orthorhombic ordered Sn$_{0.125}$Si$_{0.875}$ (Amm2), +1% biaxial strain in the (001) plane
functional: CHGNet 0.3.0 (machine-learned potential)
remark: without LO-TO splitting
top zone-centre optical mode: 363 cm⁻¹

wurtzite AlN (P63mc)
functional: GW (G0W0 from PBEsol)
calculated VBM–CBM gap: 5.76 eV
measured: band gap = 6.2 eV (adamantine, 300 K)